Calculated properties

PET-OMat-S (machine-learned potential) run on MgLiP (P4/nmm, #129) finished: cell volume per atom = 16.0 Å³ per atom
HSE06 hybrid DFT run on Pt2Cu3 (R-3m, #166) finished: E_f = -0.10 eV per atom
PET-OMAD-S+D3(BJ) (machine-learned potential) run on Sc4SeSTe4 (Pm) finished: E_f = -1.39 eV per atom
PET-MAD-S 1.6 (machine-learned potential) run on Ag2HgSiSe2Te2 (Cm, #8), Cm configuration, 58% heteroatomic pairs finished: transverse sound velocity vt of the polycrystalline aggregate = 1.475 km s⁻¹, Debye temperature from elastic constants = 161.6 K
vdW-DF2 run on Rb2GeBr2I2 (I4/mmm, #139), under biaxial strain of -1% in the (001) plane finished: computed minimum direct band gap = 1.370 eV
MACE-MPA-0 (machine-learned potential) run on Ba2YTaO6 (P4/mmm) finished: E_f = -3.18 eV per atom
MACE-MPA-0 (machine-learned potential) run on NbZr3SnO10 (R3m, #160) finished: lowest Γ-point phonon frequency excluding acoustic modes (imaginary reported as negative) = 63.80 cm-1
DFT (PBEsol) run on Rb4HClBr2 (P2/m, #10) finished: compression modulus = 14 GPa
PET-MAD-S 1.6 (machine-learned potential) run on CdBe3S3Se (Amm2) finished: cell volume per atom = 17.8 Å³ per atom
optB88-vdW run on TaNb2Ni2Al7 (Cm, #8), under biaxial strain of +1% in the (100) plane finished: electronic density of states near the Fermi level (within about 0.4 eV) = 0.624 states/eV per atom
DFT (PBEsol) run on Hf4NiSb (P4/mcc, #124) finished: lowest Γ-point phonon frequency excluding acoustic modes (imaginary reported as negative) = 55.85 cm-1
DFT (PBEsol) run on ZrTiCoSi2 (I-4m2, #119) finished: transverse sound velocity vt of the polycrystalline aggregate = 3.020 km s⁻¹, Debye temperature from elastic constants = 410.4 K
HSE06+D3 run on C7H8N4Te (P2_1, #4), under biaxial strain of -2% in the (010) plane (remark: doubtful) finished: effective mass of electrons = 4.32 m_0
SevenNet-0 (machine-learned potential) run on KHF2 (P63/mmc), on the lattice of TlHF2 finished: G_VRH = 7.13 GPa, VRH-averaged elastic modulus E = 17.43 GPa, c11 = 19.16 GPa, c12 = 3.28 GPa, c13 = 4.46 GPa, c33 = 35.02 GPa
r²SCAN+D4 run on CBrN (R3m) finished: hole eff. mass (directional harmonic avg.) = 1.640 m_0
CHGNet 0.3.0 (machine-learned potential) run on Co5CuAl4 (P4/mmm, #123), at 5 GPa finished: cell volume per atom = 11.3 Å³ per atom
r²SCAN+rVV10 run on ScSb3Se6 (R-3m, #166) finished: theoretical density = 5.521 g/cm3, mean nearest-neighbor separation = 2.778 angstrom, a = 3.988 angstrom, cell length c = 115.8 angstrom
r2SCAN meta-GGA run on Zr3V2C3N2 (I4/mmm, #139) finished: electronic density of states near the Fermi level (within about 0.2 eV) = 0.500 states/eV per atom
PET-OMat-S (machine-learned potential) run on ZrS (F-43m) finished: energy relative to the P4/nmm phase = 509.5 meV atom⁻¹
r²SCAN+D3(BJ) run on WMo2VSe8 (P3m1, #156) finished: net spin moment = 0.08 Bohr magnetons per atom
WC run on LiSrHfNbO6 (F-43m, #216) finished: effective mass of electrons = 0.47 m_0
HSE06 hybrid DFT run on Mn6S4SeTe (Cm, #8), +1.5% uniaxial deformation along [001], cell otherwise fixed (remark: not the ground state) finished: mean nearest-neighbor separation = 2.502 angstrom, min. Se–1NN distance = 2.592 angstrom, maximum distance from Se to its first-shell neighbors = 2.604 angstrom
DFT (PBEsol) run on Sc3TiO (Pm-3m) (remark: not the ground state; doubtful: differences from other cells or methods may come from unequal k-meshes, smearings or other settings) finished: maximum site-projected spin moment = 1.060 Bohr magnetons
PET-MAD-S 1.6 (machine-learned potential) run on LaAlTiO5 (C2/c, #15), under biaxial strain of -3% in the (001) plane finished: energy relative to the unstrained structure = 19.42 meV atom⁻¹, mean in-plane stress (negative in compression) = -8.552 GPa